C40 TiSi2 (P6_222), As as a dilute alloying solute
functional: r²SCAN
solution energy of As on the Si site: -0.30 eV
heat of solution of arsenic on the silicon sublattice at the solubility limit: 0.23 eV
change in supercell volume on replacing one silicon atom with arsenic: 2.1 Å^3
As–vacancy binding energy for As on the Si site: 0.26 eV